Computed values

the Σ73 (981)[-111] symmetric tilt grain boundary in fcc Al / r2SCAN + Landauer transport (remark: this method missed its lab check; a lower structure may exist; may depend on the cell's size) / RA product: 0.230 fΩ m² / average electron reflection coefficient: 23.9 % / Landauer G/A: 1.041 ×10¹⁵ S/m²
the Σ13 (31-40)[0001] symmetric tilt grain boundary in hcp Ru / r2SCAN + Landauer transport (remark: this method missed its lab check) / RA product: 0.691 fΩ m² / average electron reflection coefficient: 50.2 % / Landauer G/A: 0.7257 ×10¹⁵ S/m²
Σ57 (227)[1-10] symmetric tilt grain boundary in CsCl-type IrAl / PBEsol+SOC + Landauer transport (remark: the same calculation in r2SCAN missed its lab check on pure metals' clean boundaries; may not be converged) / RA product: 7.17 fΩ m² / average electron reflection coefficient: 69.1 % / Landauer G/A: 0.09629 ×10¹⁵ S/m²
the fcc Cu(001) / 7 F atoms per nm² / fcc Cu(001) junction, listed from the bottom up, close-packed rows parallel / PBEsol + Landauer transport (remark: the same calculation in r2SCAN missed its lab check on sharp joins of pure metals; an idealized interface) / RA product: 0.620 fΩ m² / average electron reflection coefficient: 40.8 % / Landauer G/A: 0.6587 ×10¹⁵ S/m²
(307)[010] symmetric tilt GB in C11b-structure MoSi2 / PBEsol + Landauer transport (remark: the same calculation in r2SCAN missed its lab check on pure metals' clean boundaries; sensitive to the cell, as the crystal has few channels) / RA product: 10.2 fΩ m² / average electron reflection coefficient: 61.2 % / Landauer G/A: 0.05984 ×10¹⁵ S/m²
the hcp Ru(0001) / CsCl-type ScAl(110) junction, listed from the bottom up, matched at 10:4 surface cells, strained by up to 0.9%, each crystal's close-packed rows turned from the last one's by 6° / r2SCAN + Landauer transport (remark: this method missed its lab check on sharp joins of pure metals; an idealized interface) / RA product: 2.77 fΩ m² / average probability that an electron coming from the lower Ru is reflected: 86.3 % / R̄ for electrons incident from the upper ScAl: 40.5 % / Landauer G/A: 0.2292 ×10¹⁵ S/m²
fcc Cu(111) / melt-quenched W2C (≈ 10 Å) / fcc Cu(111) trilayer, the lowest in energy of 3 small samples, listed from the bottom up, close-packed rows parallel, the two leads twinned / PBEsol + Landauer transport (remark: the same calculation in r2SCAN missed its lab check on sharp joins of pure metals; a learned potential made the glass) / RA product: 2.24 fΩ m² / average electron reflection coefficient: 71.4 % / Landauer G/A: 0.3187 ×10¹⁵ S/m²
bcc W(110)/W(110) interface with 12.3 × 10¹⁴ C atoms/cm² between the two sides, bottom layer named first, in-plane close-packed directions parallel / PBEsol+SOC + Landauer transport (remark: the same calculation in r2SCAN missed its lab check on sharp joins of pure metals; an idealized interface) / RA product: 1.45 fΩ m² / average electron reflection coefficient: 51.9 % / Landauer G/A: 0.3589 ×10¹⁵ S/m²
C54 TiSi2(001) / 4 atomic planes of rock-salt TiN(001) / C54 TiSi2(001) junction, in bottom-up order, commensurate supercell of 5:12:5 surface cells, at most 3.9% strain, close-packed directions of adjacent crystals misoriented by 15° then 15°, a shortest and c longest / r2SCAN + Landauer transport (remark: this method missed its lab check on sharp joins of pure metals; an idealized interface; may not be converged) / RA product: 3.86 fΩ m² / average electron reflection coefficient: 66.7 % / Landauer G/A: 0.1728 ×10¹⁵ S/m²
antiphase boundary on (1 0 0) with displacement vector 1/3[0 0 1] in C11b WSi2 / r2SCAN + Landauer transport (remark: this method missed its lab check on pure metals' clean boundaries; sensitive to the cell, as the crystal has few channels) / RA product: 8.26 fΩ m² / average electron reflection coefficient: 51.7 % / Landauer G/A: 0.06260 ×10¹⁵ S/m²
bcc Mo(110) / FeB-type TiSi(010) junction, bottom-to-top order, 14:3 surface-cell match, maximum strain 1.6%, 1° twist between close-packed rows of successive crystals / PBEsol + Landauer transport (remark: the same calculation in r2SCAN missed its lab check on sharp joins of pure metals; an idealized interface; a lower structure may exist) / RA product: 4.87 fΩ m² / average probability that an electron coming from the lower Mo is reflected: 88.5 % / R̄ for electrons incident from the upper TiSi: 46.2 % / Landauer G/A: 0.1384 ×10¹⁵ S/m²
asymmetric 32° (-3 -2 3)/(-1 -3 8) boundary in a θ-CuAl2 bicrystal / PBEsol + Landauer transport (remark: the same calculation in r2SCAN missed its lab check on pure metals' clean boundaries) / RA product: 0.899 fΩ m² / average reflection probability R for electrons incident from the (-3 -2 3) grain: 46.1 % / average reflection probability R for electrons incident from the (-1 -3 8) grain: 50.8 % / Landauer G/A: 0.5392 ×10¹⁵ S/m²